Relaxed structures from a DFT study of Al(CH3)Br adsorbed on Al-terminated D023-ZrAl3(110)

They can include metastable forms and reference structures, such as a clean host or a free molecule. Learned potentials proposed many of the starting structures, and made any amorphous part.

A slab (Al67BrCH3Zr18), relaxed in rev-vdW-DF2 with the first 48 atoms held:
90
Lattice="12.1265 0 0 -0.2084 12.1247 0 0 0 25" pbc="T T F"
Al 6.063 0 6
Al 0.993 1.01 6
Al 8.05 2.021 6
Al 2.979 3.031 6
Al 10.036 4.042 6
Al 4.966 5.052 6
Al -0.104 6.062 6
Al 6.952 7.073 6
Al 1.882 8.083 6
Al 8.938 9.094 6
Al 3.869 10.104 6
Al 10.925 11.114 6
Al 3.529 0.505 7.417
Zr 10.662 1.439 7.417
Zr 5.437 2.602 7.417
Al 0.444 3.537 7.417
Al 7.502 4.546 7.417
Zr 2.508 5.481 7.417
Zr 9.41 6.644 7.417
Al 4.416 7.579 7.417
Al 11.474 8.588 7.417
Zr 6.481 9.523 7.417
Zr 1.256 10.685 7.417
Al 8.389 11.62 7.417
Al 6.063 0 8.834
Al 0.993 1.01 8.834
Al 8.05 2.021 8.834
Al 2.979 3.031 8.834
Al 10.036 4.042 8.834
Al 4.966 5.052 8.834
Al -0.104 6.062 8.834
Al 6.952 7.073 8.834
Al 1.882 8.083 8.834
Al 8.938 9.094 8.834
Al 3.869 10.104 8.834
Al 10.925 11.114 8.834
Zr 3.451 0.581 10.25
Al 10.584 1.516 10.25
Al 5.515 2.525 10.25
Zr 0.522 3.46 10.25
Zr 7.423 4.623 10.25
Al 2.43 5.558 10.25
Al 9.488 6.567 10.25
Zr 4.495 7.502 10.25
Zr 11.396 8.665 10.25
Al 6.403 9.599 10.25
Al 1.334 10.608 10.25
Zr 8.467 11.543 10.25
Al 6.055 0 11.57
Al 8.049 2.024 11.585
Al 10.034 4.041 11.585
Al -0.104 6.062 11.586
Al 1.885 8.086 11.585
Al 3.866 10.093 11.61
Al 1.017 1.025 11.739
Al 2.967 3.016 11.721
Al 4.978 5.065 11.722
Al 6.935 7.061 11.72
Al 8.948 9.107 11.713
Al 10.916 11.106 11.71
Zr 5.447 2.6 13.049
Zr 6.475 9.541 13.045
Zr 10.662 1.442 13.058
Zr 2.498 5.478 13.06
Zr 9.411 6.634 13.052
Zr 1.272 10.647 13.066
Al 3.497 0.538 13.348
Al 0.51 3.47 13.411
Al 7.433 4.616 13.422
Al 4.457 7.554 13.421
Al 11.384 8.643 13.364
Al 8.438 11.572 13.371
Al 6.1 0.02 14.215
Al 8.054 2.032 14.238
Al 10.034 4.038 14.24
Al 12.01 6.047 14.242
Al 1.854 8.019 14.225
Al 3.94 10.146 14.369
Al 4.971 5.069 14.547
Al 6.93 7.079 14.545
Al 8.934 9.112 14.533
Al 10.873 11.143 14.518
Al 0.995 0.998 14.584
Al 2.97 2.988 14.555
Al 1.297 10.308 15.852
Br 3.632 10.447 16.882
H 11.392 9.5 17.267
C 0.287 9.845 17.487
H 0.809 9.048 18.04
H 0.215 10.719 18.154

A slab (Al67BrCH3Zr18), relaxed in rev-vdW-DF2 with the first 48 atoms held:
90
Lattice="12.1265 0 0 -0.2084 12.1247 0 0 0 25" pbc="T T F"
Al 6.063 0 6
Al 0.993 1.01 6
Al 8.05 2.021 6
Al 2.979 3.031 6
Al 10.036 4.042 6
Al 4.966 5.052 6
Al -0.104 6.062 6
Al 6.952 7.073 6
Al 1.882 8.083 6
Al 8.938 9.094 6
Al 3.869 10.104 6
Al 10.925 11.114 6
Al 3.529 0.505 7.417
Zr 10.662 1.439 7.417
Zr 5.437 2.602 7.417
Al 0.444 3.537 7.417
Al 7.502 4.546 7.417
Zr 2.508 5.481 7.417
Zr 9.41 6.644 7.417
Al 4.416 7.579 7.417
Al 11.474 8.588 7.417
Zr 6.481 9.523 7.417
Zr 1.256 10.685 7.417
Al 8.389 11.62 7.417
Al 6.063 0 8.834
Al 0.993 1.01 8.834
Al 8.05 2.021 8.834
Al 2.979 3.031 8.834
Al 10.036 4.042 8.834
Al 4.966 5.052 8.834
Al -0.104 6.062 8.834
Al 6.952 7.073 8.834
Al 1.882 8.083 8.834
Al 8.938 9.094 8.834
Al 3.869 10.104 8.834
Al 10.925 11.114 8.834
Zr 3.451 0.581 10.25
Al 10.584 1.516 10.25
Al 5.515 2.525 10.25
Zr 0.522 3.46 10.25
Zr 7.423 4.623 10.25
Al 2.43 5.558 10.25
Al 9.488 6.567 10.25
Zr 4.495 7.502 10.25
Zr 11.396 8.665 10.25
Al 6.403 9.599 10.25
Al 1.334 10.608 10.25
Zr 8.467 11.543 10.25
Al 6.064 0.002 11.586
Al 8.051 2.017 11.589
Al 10.047 4.037 11.585
Al -0.101 6.075 11.561
Al 1.877 8.076 11.6
Al 3.861 10.103 11.588
Al 1.005 1.016 11.719
Al 2.959 3.008 11.738
Al 4.973 5.059 11.704
Al 6.951 7.075 11.686
Al 8.957 9.114 11.72
Al 10.912 11.099 11.726
Zr 9.422 6.633 13.046
Zr 6.471 9.541 13.043
Zr 10.65 1.441 13.051
Zr 5.439 2.601 13.062
Zr 2.49 5.486 13.069
Zr 1.264 10.669 13.062
Al 3.476 0.538 13.376
Al 0.494 3.456 13.355
Al 7.429 4.619 13.434
Al 4.507 7.495 13.361
Al 11.421 8.639 13.427
Al 8.45 11.56 13.41
Al 6.064 0.009 14.243
Al 8.043 2.023 14.242
Al 10.02 4.029 14.236
Al 11.972 6.045 14.194
Al 3.875 10.095 14.245
Al 1.908 8.094 14.255
Al 1.01 1.022 14.545
Al 6.975 7.106 14.472
Al 8.949 9.112 14.544
Al 10.912 11.102 14.55
Al 3 2.963 14.555
Al 4.978 5.012 14.619
Al 2.31 5.434 15.859
Br 4.605 5.59 17.061
H 0.118 5.086 17.219
C 1.164 5.335 17.462
H 1.167 6.3 17.995
H 1.546 4.569 18.156
